Calculations on Al5NAs4 in Imm2 (on the lattice of Ga5NAs4) with r2SCAN yield a ⟨dNN⟩ of 2.248 angstrom and an average distance from the Al site to its first coordination shell of 2.300 angstrom.